Computed values

- methyl-terminated amorphous SiO2 with residual OH (2.8 Si-CH3 and 1.4 OH per nm²), a model of SiOCH, reaction O-H* + SiMe2Cl2 → O-SiMe2Cl* + HCl (SiMe2Cl2 = dichlorodimethylsilane), 1.45 nm² supercell: r2SCAN+rVV10 (remark: one patch of a glass that a learned potential made; the slab may have a lower form) H–Cl separation at the saddle point for the bond that forms 2.16 Å, Si–O separation at the saddle point for the bond that forms 2.03 Å, dTS(O–H) of the bond cleaved in the reaction 0.98 Å, dTS(Si–Cl) of the bond cleaved in the reaction 2.24 Å, lower bound on the saddle-point imaginary frequency 69 1/cm, ΔZPE‡ relative to the separated reactants 0.03 eV